When Ca3Ga4Al4 (space group Immm) is calculated with DFT (r2SCAN), the states at the Fermi level is 0.25 per eV per atom.

When hexagonal La-Mn-Bi compound La3MnBi5 (space group P63/mcm) is calculated with r2SCAN+rVV10, the states at the Fermi level is 0.38 per eV per atom.

We ran r2SCAN+rVV10 on monoclinic TiSbTe4 (space group C2/m) and found that its states at the Fermi level is 0.52 per eV per atom.

When hexagonal Fe-Co-Pt compound FeCoPt (space group P63/mmc) is calculated with DFT (r2SCAN), the states at the Fermi level is 0.25 per eV per atom.

When tetragonal Sr-Au-Zn-In compound Sr2Au3Zn4In (space group P-4m2) is calculated with DFT (r2SCAN), the states at the Fermi level is 0.48 per eV per atom.

When orthorhombic Nb3WTe6Se2 (space group Imm2) is calculated with r2SCAN+rVV10, the states at the Fermi level is 0.37 per eV per atom.

We ran DFT (r2SCAN) on monoclinic yttrium aluminum phosphide (Y4Al2P) (space group C2/m) and found that its states at the Fermi level is 0.66 per eV per atom.

When rhombohedral Gd-Ni compound GdNi3 (space group R-3m) is calculated with DFT (r2SCAN), the states at the Fermi level is 0.73 per eV per atom.

We ran DFT (r2SCAN) on tetragonal La-Y-Au compound LaYAu2 (space group P4/mmm) and found that its states at the Fermi level is 0.59 per eV per atom.

When cubic Ta-Nb-Mo compound Ta2NbMo (space group Fm-3m) is calculated with DFT (r2SCAN), the states at the Fermi level is 1.06 per eV per atom.

When monoclinic bismuth americium sulfide (Bi3AmS6) (space group P21/m) is calculated with r2SCAN+rVV10, the states at the Fermi level is 0.28 per eV per atom.

We ran DFT (r2SCAN) on tetragonal V-Mn-Al compound VMnAl (space group I4mm) and found that its states at the Fermi level is 0.31 per eV per atom.

When tetragonal barium titanium niobium oxide (BaTi2Nb2O6) (space group P4/mmm) is calculated with r2SCAN+U, the states at the Fermi level is 0.16 per eV per atom.

When Sc6PdZn3 (space group P21/m) is calculated with DFT (r2SCAN), the states at the Fermi level is 0.72 per eV per atom.

We ran r2SCAN+U on monoclinic cesium cobalt rhodium fluoride (Cs2Co3RhF12) (space group C2/m) and found that its states at the Fermi level is 0.45 per eV per atom.

We ran DFT (r2SCAN) on Sc2IrGa6 (space group Cmmm) and found that its states at the Fermi level is 0.31 per eV per atom.